Simulation summary

## Rb2Cs2Cl3Br [P4mm]
PBEsol results
me*: 0.35 m0